With PBEsol+SOC + Landauer transport, we obtain for H at the asymmetric grain boundary (Σ75, 52.2°, (3 -4 0)/(2 -11 10)) in face-centered cubic Ir (lowest arrangement found, 3.61 solute atoms per nm²) (remark: the same calculation in r2SCAN missed its lab check on pure metals' clean boundaries) an excess specific resistance relative to the clean boundary of 0.002 fΩ m², an areal resistance of 0.614 fΩ m², a mean probability of electron backscattering into the (3 -4 0) grain for incidence from that grain of 54.6 %, a mean probability of electron backscattering into the (2 -11 10) grain for incidence from that grain of 54.0 % and a Landauer conductance divided by cross-sectional area of 0.8845 ×10¹⁵ S/m².

Calculations on S at the Σ5 (210)[001] symmetric tilt grain boundary in bcc W (substituting for W, 1.11 solute atoms per nm²) with LAK + Landauer transport (remark: the same calculation in r2SCAN missed its lab check on pure metals' clean boundaries; may not be converged) yield an excess specific resistance relative to the clean boundary of 0.060 fΩ m², an areal resistance of 1.65 fΩ m², a mean electron reflection probability of 55.2 % and a Landauer conductance divided by cross-sectional area of 0.3348 ×10¹⁵ S/m².